Computed values

Task: estimate the r²SCAN result for monoclinic NbO2F [Cc] (remark: signs depend on the cell's orientation).
Answer: Pockels coefficient (r31) -15.9 pm/V, Pockels coefficient (r13) -7.56 pm/V, Pockels coefficient (r42) -6.63 pm/V and Pockels coefficient (r62) -5.59 pm/V

Task: estimate the r²SCAN result for orthorhombic LaBS3 [Pna21] (remark: signs depend on the cell's orientation).
Answer: Pockels coefficient (r42) -4.61 pm/V, Pockels coefficient (r23) -3.52 pm/V, Pockels coefficient (r33) 2.45 pm/V, Pockels coefficient (r13) -0.07 pm/V and Pockels coefficient (r51) -0.05 pm/V

Task: estimate the r²SCAN and r²SCAN+rVV10 result for tetragonal ordered Mg0.25Cd0.5Zn0.25Te [I-4] (remark: signs depend on the cell's orientation).
Answer: Pockels coefficient (r63) 4.26 pm/V, Pockels coefficient (r41) 4.03 pm/V, Pockels coefficient (r51) 0.14 pm/V and Pockels coefficient (r13) 0.11 pm/V

Task: estimate the r²SCAN result for orthorhombic Mg2ZnSeS2 [Cmc21] (remark: signs depend on the cell's orientation).
Answer: Pockels coefficient (r42) 0.38 pm/V, Pockels coefficient (r23) 0.20 pm/V, Pockels coefficient (r51) 0.19 pm/V, Pockels coefficient (r33) -0.15 pm/V and Pockels coefficient (r13) 0.07 pm/V

Q: What does r²SCAN give for BaSnGe3O9 [P-6c2] (remark: signs depend on the cell's orientation)?
A: The Pockels coefficient (r22) is -0.80 pm/V.

Task: estimate the r²SCAN result for rhombohedral CsBrO3 [R3m] (remark: signs depend on the cell's orientation).
Answer: Pockels coefficient (r33) -1.66 pm/V, Pockels coefficient (r51) 0.64 pm/V, Pockels coefficient (r13) 0.57 pm/V and Pockels coefficient (r22) -0.49 pm/V

Q: What does r²SCAN give for triclinic ZnGa2TeS3 [P1] (remark: signs depend on the cell's orientation)?
A: The Pockels coefficient (r63) is 3.36 pm/V, the Pockels coefficient (r41) is 3.35 pm/V, the Pockels coefficient (r52) is 3.29 pm/V, the Pockels coefficient (r11) is 1.82 pm/V, the Pockels coefficient (r53) is 1.40 pm/V and the Pockels coefficient (r31) is 1.07 pm/V.

Q: What does r²SCAN give for monoclinic Li2ZnGeS4 [Pc] (remark: signs depend on the cell's orientation)?
A: The Pockels coefficient (r11) is 1.86 pm/V, the Pockels coefficient (r21) is -0.93 pm/V, the Pockels coefficient (r62) is -0.92 pm/V, the Pockels coefficient (r53) is -0.83 pm/V, the Pockels coefficient (r31) is -0.80 pm/V and the Pockels coefficient (r13) is -0.15 pm/V.

Q: What does r²SCAN give for Zn4B6O12Se [I-43m] (remark: signs depend on the cell's orientation)?
A: The Pockels coefficient (r41) is 0.40 pm/V.

Task: estimate the r²SCAN result for MgS [R3m] (remark: signs depend on the cell's orientation).
Answer: Pockels coefficient (r33) 0.72 pm/V, Pockels coefficient (r13) -0.22 pm/V, Pockels coefficient (r51) -0.19 pm/V and Pockels coefficient (r22) -0.08 pm/V

Q: What does r²SCAN give for rhombohedral BaTiO3 [R3m] (remark: signs depend on the cell's orientation)?
A: The Pockels coefficient (r33) is -24.7 pm/V, the Pockels coefficient (r51) is -18.1 pm/V, the Pockels coefficient (r13) is -10.8 pm/V and the Pockels coefficient (r22) is 2.94 pm/V.

Q: What does r²SCAN give for triclinic BaGeB2S6 [P1] (remark: signs depend on the cell's orientation)?
A: The Pockels coefficient (r22) is -3.43 pm/V, the Pockels coefficient (r31) is 2.25 pm/V, the Pockels coefficient (r53) is 2.18 pm/V, the Pockels coefficient (r11) is -2.11 pm/V, the Pockels coefficient (r12) is 1.62 pm/V and the Pockels coefficient (r61) is 1.57 pm/V.

Q: What does r²SCAN and r²SCAN+rVV10 give for tetragonal AgCu2NbSe4 [P-42m] (remark: signs depend on the cell's orientation)?
A: The Pockels coefficient (r41) is 0.56 pm/V and the Pockels coefficient (r63) is 0.49 pm/V.

Task: estimate the r²SCAN result for BaCa2WN4 [Pmn21] (remark: signs depend on the cell's orientation).
Answer: Pockels coefficient (r33) 4.09 pm/V, Pockels coefficient (r51) -1.89 pm/V, Pockels coefficient (r42) -1.87 pm/V, Pockels coefficient (r13) -1.86 pm/V and Pockels coefficient (r23) -1.68 pm/V

Task: estimate the r²SCAN result for cubic ordered Ga0.875Al0.125P [F-43m] (remark: signs depend on the cell's orientation).
Answer: Pockels coefficient (r41) 1.34 pm/V

Task: estimate the r²SCAN result for orthorhombic CdBeSe2 [Pmn21] (remark: signs depend on the cell's orientation).
Answer: Pockels coefficient (r23) -1.93 pm/V, Pockels coefficient (r42) -1.82 pm/V, Pockels coefficient (r51) 1.36 pm/V, Pockels coefficient (r13) 1.09 pm/V and Pockels coefficient (r33) -0.48 pm/V